First-principles data

GGA-PBE gives a Pb-for-Li substitution (site 1 of 2) in Li2TaNbO6 (R3, no. 146) (1 in 8) a substitution energy of 4.5 eV.